{"formula": "Na6Sr18InRu5O36", "sg": "P-3", "xc": "DFT (r2SCAN)", "remark": "the magnetic order is undecided", "maximum atomic magnetic moment μ_max [μB]": 1.47, "saturation magnetisation μ_0M_s [T]": 0.16, "abs(P(EF)) [%]": 100}
{"formula": "FeTa3S6", "sg": "P6322", "xc": "DFT (r2SCAN)", "maximum atomic magnetic moment μ_max [μB]": 3.22, "saturation magnetisation μ_0M_s [T]": 0.00, "abs(P(EF)) [%]": 0.00, "min(E_non-FM) − EFM [meV per magnetic atom]": -155}
{"formula": "Mn20W3C6", "sg": "No. 166", "xc": "DFT (r2SCAN)", "remark": "the magnetic order is undecided", "maximum atomic magnetic moment μ_max [μB]": 2.94, "saturation magnetisation μ_0M_s [T]": 0.00, "abs(P(EF)) [%]": 0.00, "min(E_non-FM) − EFM [meV per magnetic atom]": -36}
{"formula": "Ir4ZnBa5O18", "sg": "No. 1", "xc": "DFT (r2SCAN)", "maximum atomic magnetic moment μ_max [μB]": 0.97, "saturation magnetisation μ_0M_s [T]": 0.00}
{"formula": "Ga3Fe5Ge2", "sg": "No. 12", "xc": "DFT (r2SCAN)", "maximum atomic magnetic moment μ_max [μB]": 2.62, "saturation magnetisation μ_0M_s [T]": 0.00, "abs(P(EF)) [%]": 0.00, "min(E_non-FM) − EFM [meV per magnetic atom]": -52}
{"formula": "G-phase Co16Hf6Ge7", "xc": "DFT (r2SCAN)", "maximum atomic magnetic moment μ_max [μB]": 1.26, "saturation magnetisation μ_0M_s [T]": 0.00, "abs(P(EF)) [%]": 0.00, "min(E_non-FM) − EFM [meV per magnetic atom]": -37}
{"formula": "Mo6HfFe2Tl2O24", "sg": "No. 2", "xc": "r²SCAN+U", "maximum atomic magnetic moment μ_max [μB]": 4.03, "saturation magnetisation μ_0M_s [T]": 0.00, "min(E_non-FM) − EFM [meV per magnetic atom]": -3}
{"formula": "FeSiB", "sg": "C2/m", "xc": "DFT (r2SCAN)", "maximum atomic magnetic moment μ_max [μB]": 1.08, "saturation magnetisation μ_0M_s [T]": 0.00, "abs(P(EF)) [%]": 0.00, "min(E_non-FM) − EFM [meV per magnetic atom]": -44}
{"formula": "W2O3I4", "sg": "C2/m", "xc": "r²SCAN+D4", "remark": "the magnetic order is undecided", "maximum atomic magnetic moment μ_max [μB]": 0.05, "saturation magnetisation μ_0M_s [T]": 0.01, "abs(P(EF)) [%]": 3, "min(E_non-FM) − EFM [meV per magnetic atom]": -5}
{"formula": "iron(II) pyroborate", "sg": "No. 2", "xc": "r²SCAN+U", "maximum atomic magnetic moment μ_max [μB]": 3.43, "saturation magnetisation μ_0M_s [T]": 0.00, "min(E_non-FM) − EFM [meV per magnetic atom]": -4}
{"formula": "NiRh18Zn10B8", "sg": "P4/mbm", "xc": "DFT (r2SCAN)", "remark": "the magnetic order is undecided", "maximum atomic magnetic moment μ_max [μB]": 1.06, "saturation magnetisation μ_0M_s [T]": 0.05, "abs(P(EF)) [%]": 5, "min(E_non-FM) − EFM [meV per magnetic atom]": 4}
{"formula": "Sn2InFe3", "sg": "No. 191", "xc": "DFT (r2SCAN)", "maximum atomic magnetic moment μ_max [μB]": 2.53, "saturation magnetisation μ_0M_s [T]": 0.00, "abs(P(EF)) [%]": 0.00, "min(E_non-FM) − EFM [meV per magnetic atom]": -18}
{"formula": "BiGdSr", "sg": "No. 139", "xc": "DFT (LDA)", "remark": "the magnetic order is undecided", "maximum atomic magnetic moment μ_max [μB]": 7.26, "saturation magnetisation μ_0M_s [T]": 0.92, "abs(P(EF)) [%]": 4, "min(E_non-FM) − EFM [meV per magnetic atom]": 3}
{"formula": "Tb3InS", "sg": "Pnma", "xc": "r²SCAN+rVV10", "remark": "4f moments left out", "maximum atomic magnetic moment μ_max [μB]": 0.11, "saturation magnetisation μ_0M_s [T]": 0.00, "abs(P(EF)) [%]": 0.00}
{"formula": "IrCeSi2", "sg": "No. 63", "xc": "DFT (r2SCAN)", "maximum atomic magnetic moment μ_max [μB]": 0.67, "saturation magnetisation μ_0M_s [T]": 0.00, "abs(P(EF)) [%]": 0.00, "min(E_non-FM) − EFM [meV per magnetic atom]": -5}
{"formula": "Al8Mn2Li", "sg": "No. 8", "xc": "DFT (r2SCAN)", "maximum atomic magnetic moment μ_max [μB]": 2.55, "saturation magnetisation μ_0M_s [T]": 0.00, "abs(P(EF)) [%]": 0.00, "min(E_non-FM) − EFM [meV per magnetic atom]": -62}